Computed values

transition-state theory on r2SCAN+rVV10 run on α-cristobalite SiO2(101) with 4.9 single silanols per nm², reaction O-La(C5H5)2* + H2O → O-La(C5H5)(OH)* + CpH (co-reactant's ligand exchange; following O-H* + LaCp3 → O-La(C5H5)2* + CpH; the grafted La is bonded to two O and two OH of the surface), 1.63 nm² cell (remark: this method missed its lab check on barriers; a lower path may exist) finished: decadic logarithm of the unimolecular rate constant (s⁻¹) for reaction of the adsorbed complex at 300 °C = 5.8, decadic logarithm of the unimolecular rate constant (s⁻¹) for reaction of the adsorbed complex at 400 °C = 7.0